DFT results

| Formula | System | Theory | Remark | Vertical +1 → 0 transition level above the valence band maximum of orthorhombic Hf0.5Zr0.5O2 [eV] | Structural relaxation energy after vertical charging, q = +1 to q = 0 [eV] | 1D configuration coordinate offset ΔQ, charge states +1/0 [amu^½ Å] |
|---|---|---|---|---|---|---|
| near-interface O interstitial in the o-Hf0.5Zr0.5O2(100)/a-SiO2 stack | 0.4 Å into the orthorhombic Hf0.5Zr0.5O2 from interface 2, bonded to 1 Hf + 1 Si + 1 Zr at charge +2, bonded to 1 Hf + 1 Si + 1 Zr at charge -2 | HSE | one site in one model; the defect moves or rebonds away from this site; this method missed its lab check; includes rebonding | 3.95 | 2.47 | 5.2 |